First-principles data

vdW-DF-cx predicts that trigonal Sr3TiAl2O9 in P-3m1, No. 164 ((0001) biaxial strain, ε = +1%) has a density of electronic states g(E) within roughly 0.4 eV on either side of the Fermi level of 0.568 states/eV per atom. DFT (LDA) predicts that HgPb2Sn3Te6 in C2/m has a density of electronic states g(E) within roughly 0.4 eV on either side of the Fermi level of 0.314 states/eV per atom. DFT-PBEsol predicts that monoclinic Hf3FeCo2Pt6 in C2/m, No. 12 (remark: doubtful: it relaxed to a cell whose proportions differ from the given one's by over 8%) has a density of electronic states g(E) within roughly 0.4 eV on either side of the Fermi level of 0.606 states/eV per atom, a near-E_F spin polarization of -67.63 %, a Hill-averaged shear modulus G_H of 122.2 GPa, a Hill-averaged Young's modulus of 312.6 GPa, a Γ-point frequency of the computational cell's topmost phonon branch of 219.7 cm-1 and a largest on-site spin moment of 2.191 μ_B. DFT-r2SCAN gives trigonal Hf2V4CN5 in P3m1, No. 156 a density of electronic states g(E) within roughly 0.4 eV on either side of the Fermi level of 0.611 states/eV per atom. HSE03 predicts that tetragonal Rh4NiRuAl6 in I4/mmm, No. 139 has a density of electronic states g(E) within roughly 0.4 eV on either side of the Fermi level of 0.235 states/eV per atom. r²SCAN+rVV10+SOC gives Cu2ZrTe3 in C2/m (at 8 GPa) a density of electronic states g(E) within roughly 0.4 eV on either side of the Fermi level of 0.136 states/eV per atom. DFT-PBEsol gives monoclinic Mg2ScWO6 in C2/m, No. 12 a density of electronic states g(E) within roughly 0.4 eV on either side of the Fermi level of 0.419 states/eV per atom, a Hill-averaged shear modulus G_H of 87.43 GPa, a Hill-averaged Young's modulus of 226.1 GPa, a Γ-point frequency of the computational cell's topmost phonon branch of 771.1 cm-1, a Poisson's ratio from the Hill-averaged bulk and shear moduli of 0.293 and a longitudinal sound velocity v_l (polycrystalline) of 7.265 km/s. DFT-HSE06 gives tetragonal Mg5CdZn4Sn2 in I4/mmm, No. 139 a density of electronic states g(E) within roughly 0.4 eV on either side of the Fermi level of 0.306 states/eV per atom. MVS predicts that tetragonal Nb4Si3GeSe4 in I-42m, No. 121 has a density of electronic states g(E) within roughly 0.4 eV on either side of the Fermi level of 0.395 states/eV per atom. DFT-HSE06 gives orthorhombic TiC (titanium carbide) in Immm, No. 71 (using the TiB cell parameters) a density of electronic states g(E) within roughly 0.4 eV on either side of the Fermi level of 0.100 states/eV per atom. DFT-r2SCAN gives orthorhombic Pt2Cu3Ag3 in Fmmm, No. 69 a density of electronic states g(E) within roughly 0.4 eV on either side of the Fermi level of 0.329 states/eV per atom and a Γ-point frequency of the computational cell's topmost phonon branch of 240.8 cm-1. optB88-vdW predicts that orthorhombic Ta3Ag2 in Fmmm, No. 69 has a density of electronic states g(E) within roughly 0.4 eV on either side of the Fermi level of 0.603 states/eV per atom. DFT-HSE06 gives orthorhombic SrPdAuGe2 in F222, No. 22 a density of electronic states g(E) within roughly 0.4 eV on either side of the Fermi level of 0.359 states/eV per atom and a Γ-point frequency of the computational cell's topmost phonon branch of 206.1 cm-1. r²SCAN+D3(BJ) gives monoclinic ordered Ta0.5Nb0.5V5 in C2/m, No. 12 a density of electronic states g(E) within roughly 0.4 eV on either side of the Fermi level of 1.488 states/eV per atom and an alloy formation enthalpy from the P-3m1 parent compounds NbV5 and TaV5 of -0.869 meV/atom. GFN1-xTB (tight binding) gives monoclinic SnTi3S8 in C2/m, No. 12 (remark: doubtful: it relaxed to a cell whose proportions differ from the given one's by over 8%) a density of electronic states g(E) within roughly 0.4 eV on either side of the Fermi level of 0.776 states/eV per atom. DFT (LDA) gives Y6AsPS4 in C2/m a density of electronic states g(E) within roughly 0.4 eV on either side of the Fermi level of 0.374 states/eV per atom. DFT-r2SCAN predicts that W3S8O in Cmmm (at 4 GPa) has a density of electronic states g(E) within roughly 0.4 eV on either side of the Fermi level of 0.471 states/eV per atom. DFT-PBEsol predicts that trigonal W4Ti2C3Si3 in P3m1, No. 156 has a density of electronic states g(E) within roughly 0.4 eV on either side of the Fermi level of 0.502 states/eV per atom, a Hill-averaged shear modulus G_H of 139.1 GPa, a Hill-averaged Young's modulus of 352.0 GPa, an elastic stiffness coefficient c11 of 404.0 GPa, an elastic stiffness coefficient c12 of 159.4 GPa and an elastic stiffness coefficient c13 of 163.2 GPa. DFT-r2SCAN gives monoclinic TaSeS in P2/m, No. 10 a density of electronic states g(E) within roughly 0.4 eV on either side of the Fermi level of 0.445 states/eV per atom. DFT-r2SCAN gives YHfIr2 in P4/mmm a density of electronic states g(E) within roughly 0.4 eV on either side of the Fermi level of 0.606 states/eV per atom. N12 gives monoclinic AgSn2Bi3 in Cc, No. 9 a density of electronic states g(E) within roughly 0.4 eV on either side of the Fermi level of 0.241 states/eV per atom. optB88-vdW gives trigonal Mo2C (dimolybdenum carbide) in P-3m1, No. 164 a density of electronic states g(E) within roughly 0.4 eV on either side of the Fermi level of 0.552 states/eV per atom. WC gives Sc2FeRu in P4/mmm a density of electronic states g(E) within roughly 0.4 eV on either side of the Fermi level of 1.171 states/eV per atom, a near-E_F spin polarization of -53.88 % and a largest on-site spin moment of 1.283 μ_B. DFT (LDA) gives trigonal CaLa3Al8 in P3m1, No. 156 a density of electronic states g(E) within roughly 0.4 eV on either side of the Fermi level of 0.614 states/eV per atom.